| formula | space group | system | theory | remark | Eb,p (classical, CC diagram, q = +2 before capture) [eV] |
|---|---|---|---|---|---|
| monoclinic HfO2 | P21/c | C on O's site next to interstitial H, on the O site with 3 Hf neighbours at a mean 2.08 Å, net spin 0 μB at charge +3 and 1 μB at charge +2, in a metastable form at charge +2 | r2SCAN | it has rearranged away from the named sites; one charge is never the lowest (negative U); the host also self-traps holes; such barriers missed their lab check, and real ones can be far lower | 1.70 |